Formula & Case & Functional & Remark & Segregation energy at the most favorable segregation site, referenced to the lowest-energy bulk Ru site (negative means segregation is favorable) [eV] \\
\hline
Sn at the Σ7 (21$\bar{3}$0)[0001] symmetric tilt grain boundary in hcp Ru & areal solute density 1.64 atoms/nm² & GGA-PBEsol & the same calculation in r2SCAN missed its lab check & -1.64 \\